| Crystal | Space group | System | Method | Remark | Result |
|---|---|---|---|---|---|
| SrPbSbI | Pmm2 | on the lattice of SrPbAsI | HSE06@PBE | - | calculated E$_g$^dir 1.455 eV |
| In$_2$PCl | P$\bar{6}$m2, #187 | - | GW (G0W0 from PBE) | - | calculated E$_g$^dir 1.121 eV |
| Hg$_5$S$_4$Se | R3m, #160 | - | PBE | doubtful: it includes the strain energy of another functional's geometry | enthalpy of formation -0.15 eV per atom |
| Ag$_2$PbGeO$_4$ | P$\bar{3}$m1, #164 | - | LDA | - | density of states within about 0.2 eV of the Fermi energy 0.372 states/eV per atom; VRH shear modulus G 24.83 GPa; Hill-averaged Young's modulus 69.20 GPa; elastic tensor component C$_{11}$ 125.2 GPa; elastic tensor component C$_{12}$ 60.44 GPa; elastic tensor component C$_{13}$ 107.0 GPa |
| RuCoIrTiSi$_8$ | Pmm2, #25 | - | r2SCAN | - | density of states within about 0.4 eV of the Fermi energy 0.229 states/eV per atom |
| epsilon-InSe | - | biaxial ε$_∥$ = +1.5%, (0001) plane | PBE+D3(BJ) | - | E$_{strain}$ 2.598 meV/atom; mean biaxial stress (tension positive) 1.081 GPa |
| HfZr$_3$O$_8$ | C222, #21 | under biaxial strain of +2.25% in the (001) plane, other dimensions fixed | PBE | - | electron effective mass 0.70 m0 |
| TaSbO$_5$ | Pm, #6 | uniaxial [010] strain of +3.6%, laterally clamped | PBE | - | calculated E$_g$^dir 1.038 eV |
| InGa$_3$Se$_2$S$_2$ | P3m1, #156 | - | optB88-vdW | - | enthalpy of formation -0.67 eV per atom |
| WMoRu$_6$ | P$\bar{6}$m2, #187 | biaxial ε$_∥$ = +1%, (0001) plane | PBEsol | - | strain perpendicular to the (0001) plane -0.627 % |
| Cu$_2$InGaO$_4$ | P$\bar{3}$m1, #164 | +1% [0001] uniaxial strain | PBEsol | - | unit-cell edge length a 3.125 Å; c 11.66 Å; crystal density 6.325 g/cc; nearest-neighbor distance averaged over all atoms 1.909 Å; shortest center-to-vertex distance in the In coordination polyhedron 2.150 Å; first-shell In bond distance (max.) 2.150 Å |
| K2ReF4Cl2 | P4/mmm | at 1.5 GPa | PBE | - | spin polarisation near the Fermi level -11.49 %; maximum site-projected spin moment 2.300 Bohr magnetons |
| Gd$_6$Cu$_{16}$Ge$_7$ | Fm$\bar{3}$m, #225 | - | PBE+U | - | maximum site-projected spin moment 6.950 Bohr magnetons |
| Co2AlGa | Fm-3m | on the lattice of Co2MnGa | PET-OMat-S (machine-learned potential) | - | B$_0$ 192 GPa |
| Hg$_2$SO$_4$ | P2/c, #13 | - | r²SCAN+D3(BJ) | - | m$_h$* (harmonic average over directions) 0.512 m0 |
| MoGeC$_2$ | P3m1, #156 | - | PBEsol | - | unit-cell edge length a 3.188 Å; c 11.14 Å; crystal density 6.522 g/cc; nearest-neighbor distance averaged over all atoms 1.977 Å; shortest center-to-vertex distance in the Mo coordination polyhedron 1.972 Å; first-shell Mo bond distance (max.) 2.078 Å |